{"formula": "norsethite BaMg(CO3)2", "sg": "No. 167", "xc": "PBE0", "net magnetization [Bohr magnetons per atom]": 0.00}
{"formula": "KAc2CuSe4", "sg": "I-42d", "xc": "r2SCAN+rVV10", "net magnetization [Bohr magnetons per atom]": 0.00}
{"formula": "T′-Nd2CuO4", "sg": "I4/mmm", "xc": "r2SCAN+rVV10", "remark": "4f moments left out", "net magnetization [Bohr magnetons per atom]": 0.00}
{"formula": "Tm3ScS6", "sg": "No. 146", "xc": "r2SCAN meta-GGA", "remark": "4f moments left out", "net magnetization [Bohr magnetons per atom]": 0.00}
{"formula": "Ti3Co2Si3", "sg": "No. 63", "xc": "GGA-PBE", "net magnetization [Bohr magnetons per atom]": 0.00}
{"formula": "CuNiF4", "sg": "No. 109", "xc": "r2SCAN+U", "net magnetization [Bohr magnetons per atom]": 0.00}
{"formula": "LaTa2B2C", "sg": "No. 139", "xc": "r2SCAN meta-GGA", "net magnetization [Bohr magnetons per atom]": 0.00}
{"formula": "Cs2Cd3Se4", "sg": "Ibam", "xc": "HSE06 hybrid DFT", "net magnetization [Bohr magnetons per atom]": 0.00}
{"formula": "TiFeCoGe", "sg": "No. 166", "xc": "r2SCAN meta-GGA", "net magnetization [Bohr magnetons per atom]": 0.00}
{"formula": "MnCO3", "sg": "No. 146", "xc": "HSE06 hybrid DFT", "net magnetization [Bohr magnetons per atom]": 0.00}
{"formula": "Sr2Mn2As2O", "sg": "P-4m2", "xc": "r2SCAN meta-GGA", "net magnetization [Bohr magnetons per atom]": 0.00}
{"formula": "KNa4BiO5", "sg": "No. 12", "xc": "r2SCAN+rVV10", "net magnetization [Bohr magnetons per atom]": 0.00}
{"formula": "AgYS2", "sg": "No. 166", "xc": "r2SCAN meta-GGA", "net magnetization [Bohr magnetons per atom]": 0.00}
{"formula": "inverse perovskite La3SnN", "xc": "r2SCAN meta-GGA", "net magnetization [Bohr magnetons per atom]": 0.00}
{"formula": "BeCrMoO7", "sg": "No. 1", "xc": "r2SCAN meta-GGA", "net magnetization [Bohr magnetons per atom]": 0.00}
{"formula": "ScZrSi2", "sg": "No. 31", "xc": "r2SCAN meta-GGA", "net magnetization [Bohr magnetons per atom]": 0.00}